DFT results

At the r2SCAN meta-GGA level, CaBe2Ge2 in P4/nmm shows a Drude plasma energy of 5.4 eV, a root-mean-square Fermi velocity of 1.16 ×10⁶ m/s, an ω_log of 24 meV, an α²F(ω)/ω-weighted RMS phonon energy of 32 meV, an EPC constant λ × second moment of the phonon energy ⟨ω²⟩ of 280 meV² and a phonon energy at which the cumulative electron-phonon coupling λ(ω) reaches half its total of 20 meV.

At the r2SCAN meta-GGA level, Na2LuMoO4(PO4) in Ibca (remark: without LO-TO splitting) shows a top zone-centre optical mode of 1154 1/cm.

According to HSE06 + spin-orbit coupling, n-type carriers in Sr9Cu2Zn4O14 in C2/m has a thermopower at 600 K for a doping level of 1e+18 cm⁻³ of -530 uV/K, a thermopower at 600 K for a doping level of 1e+19 cm⁻³ of -333 uV/K and a thermopower at 600 K for a doping level of 1e+20 cm⁻³ of -147 uV/K.

At the HSE06 + spin-orbit coupling level, CuScTiS4 in Imma shows an intrinsic carrier density at 300 K of 1.1e+16 cm⁻³, an intrinsic carrier density at 600 K of 9.4e+17 cm⁻³ and an intrinsic carrier density at 900 K of 6.7e+18 cm⁻³.

According to r2SCAN meta-GGA, BaZnTe2O7 in Ama2 has a static dielectric constant ε0 of 14.5.

At the r²SCAN + spin-orbit coupling level, n-type carriers in Ba4AgAuO6 in Cmcm shows a max. power factor/τ (T = 300 K) of 10 ×10¹⁰ W/(m K² s), a max. power factor/τ (T = 600 K) of 14 ×10¹⁰ W/(m K² s) and a max. power factor/τ (T = 900 K) of 13 ×10¹⁰ W/(m K² s).

According to HSE06 + spin-orbit coupling, electrons in BaSr3Si2 in Pmc21 has a thermopower at 600 K for a doping level of 1e+18 cm⁻³ of -417 uV/K, a thermopower at 600 K for a doping level of 1e+19 cm⁻³ of -236 uV/K and a thermopower at 600 K for a doping level of 1e+20 cm⁻³ of -92 uV/K.

At the r²SCAN+rVV10 level, BiAs2S4 in P1 (at 300 K) shows a κ_lat (a axis) of 0.60 W m⁻¹ K⁻¹, a κL along b of 0.67 W m⁻¹ K⁻¹ and a c-axis lattice thermal conductivity of 0.57 W m⁻¹ K⁻¹.

At the PBEsol + spin-orbit coupling level, Th2Pd in I4/mcm shows a ħω_max of 19 meV.

According to r2SCAN meta-GGA, Mn3CrS6 in R-3 (at 300 K) has a frequency ω at which the normalized cumulative κL of 100 nm grains reaches 50% of 69 1/cm and a frequency ω at which the normalized cumulative κL of 100 nm grains reaches 90% of 192 1/cm.

At the r2SCAN meta-GGA level, Sr6YRh(BO3)6 in R-3 (at 600 K) shows a phonon thermal conductivity of 1.3 W m⁻¹ K⁻¹, a κ_lat without phonon-isotope scattering of 1.3 W m⁻¹ K⁻¹, a lattice thermal conductivity of a polycrystal with 100 nm grains of 1.2 W m⁻¹ K⁻¹, a lattice heat diffusivity of 0.45 mm²/s, a CV of 2.91 MJ/(m³ K) and a heat-capacity-weighted anharmonic linewidth (% of frequency) of 5.3.

According to r²SCAN + spin-orbit coupling, W7MoSe16 in P-6m2 (remark: The undoped crystal's own electrons and holes change the coefficient by 10 μV/K or more up to 10¹⁸ per cm³ at 900 K, and the second set's often at heavier doping and lower temperature too. Those values hang on the gap, and on giving electrons and holes the same relaxation time. r2SCAN usually makes a gap too narrow. HSE06 gives these bands a gap of 1.40 eV) has an intrinsic thermopower at 600 K with a scattering rate proportional to the density of states of 374 uV/K and an intrinsic thermopower at 900 K with a scattering rate proportional to the density of states of 258 uV/K.

According to r2SCAN meta-GGA, KCaP3O9 in P-6c2 has a calculated energy gap of 5.86 eV.

At the r2SCAN meta-GGA level, CaTi(BO3)2 in R-3 (at 300 K) shows a frequency ω at which the normalized cumulative κL of 100 nm grains reaches 50% of 120 1/cm and a frequency ω at which the normalized cumulative κL of 100 nm grains reaches 90% of 260 1/cm.

At the r2SCAN meta-GGA level, BaTeO3 (barium tellurite) in P2_1/m shows a frequency of the strongest IR mode of 651 1/cm, an intensity of the strongest infrared line of 844 km/mol, a total infrared intensity of 2601 km/mol and a highest polar LO phonon frequency of 763 1/cm.

At the HSE06 + spin-orbit coupling level, holes in Ba2LaTaO6 in P21/c shows a thermopower at 600 K for a doping level of 1e+18 cm⁻³ of 824 uV/K, a thermopower at 600 K for a doping level of 1e+19 cm⁻³ of 626 uV/K, a thermopower at 600 K for a doping level of 1e+20 cm⁻³ of 428 uV/K and a thermopower at 600 K for a doping level of 1e+21 cm⁻³ of 232 uV/K.